| formula | system | functional | remark | work function [eV] |
|---|---|---|---|---|
| La₂Zn₂Zr₃ | (112̄0)-cut slab, film thickness ~8 Å, plane indexed on the ordered lattice | HSE06 | doubtful: this k-mesh is coarse for a metal | 3.37 |
| Au₂Ni | (001)-cut slab, roughly 13 Å in thickness, outermost Au sites occupied by Pd | PBEsol | - | 4.83 |